BaO6SrTi2 (space group P4/mmm), +2% (001) biaxial strain by PBEsol => strain normal to the (001) plane -1.204 %
C2GeSi3 (space group P3m1), P = 20 GPa by PBE => density of states within about 0.4 eV of the Fermi level 0.161 states/eV per atom
Mo2Se7TeW2 (space group P3m1), +3% (0001) biaxial strain by SevenNet-0+D3(BJ) (machine-learned potential) => volume 21.5 Å³/atom
Cd2Cl6Hg (space group Immm) by PBEsol => volume 23.3 Å³/atom
MoO9Re2 (space group Cmmm) by RPBE (remark: doubtful) => density of states within about 0.4 eV of the Fermi level 0.302 states/eV per atom
CGeSi2 (space group Pmm2), under +2.25% shear between [100] and [001] by PBEsol => computed band gap 0.00 eV
CuGaS2 (space group P63/mmc) by PBE+U => electron effective mass 0.33 m_e [experiment: CuGaS2 (I-42d): electron mass = 0.13 m_e (phase-shift-difference)]
CsCdI3 (space group Pm-3m) by BLYP => Poisson's ratio (Hill average) 0.304, longitudinal speed of sound in a polycrystal 2.344 km/s, transverse speed of sound in a polycrystal 1.244 km/s, elastic Debye temperature 114.0 K